compound & space group & case & functional & remark & result \\
\hline
Li$_2$NbAsO$_6$ & R3 & - & DFT (PBE) & without LO-TO splitting & top zone-centre optical mode 725 cm-1 \\
TiZrMoSi$_6$ & P2 & - & WC & - & calculated band gap E$_g$ 0.00 eV \\
SiZr2TiO8 & I-4 & - & WC & - & direction-averaged hole mass m$_h$ (harmonic mean) 2.241 mₑ \\
ordered InP$_{0.5}$As$_{0.5}$ & P-4m2 & - & GW (G0W0 from PBE) & - & calculated band gap E$_g$ 0.62 eV \\
Co$_2$Pd$_2$Fe & R3m & - & revTPSS & - & net spin moment 1.37 μ_B/atom \\
W3MoSe4Te4 & Pmm2 & -3% uniaxial strain along [001] & rev-vdW-DF2 & - & electron effective mass m* 0.56 mₑ \\
ordered Hf$_{0.5}$Zr$_{0.5}$C & P4/nmm & - & DFT (r2SCAN) & - & D(E) averaged from about 0.2 eV below to about 0.2 eV above E$_F$ 0.123 states/eV per atom \\
AlB2-type ScZn$_2$ & - & at 3 GPa & DFT (PBEsol) & - & D(E) averaged from about 0.2 eV below to about 0.2 eV above E$_F$ 0.704 states/eV per atom; Fermi velocity averaged over the Fermi surface 4.663 10⁵ m/s \\
Hf$_2$TiS$_5$Se & - & nanosheet & SCAN & - & CBM depth below vacuum 5.58 eV \\
NbWO$_4$ & Cmmm & - & TPSS & - & D(E) averaged from about 0.2 eV below to about 0.2 eV above E$_F$ 0.458 states/eV per atom \\
Si2N2O & Cmc21 & +2% uniaxial strain along [001], other dimensions held & DFT (PBEsol) & - & average nearest-neighbor distance 1.675 Å; shortest O–neighbor distance in the first coordination shell 1.634 Å; maximum distance from O to its first-shell neighbors 1.634 Å \\
niobium phosphide & I4$_1$md & +2% biaxial strain in the (001) plane & MS2 & - & volume 16.2 Å^3/atom \\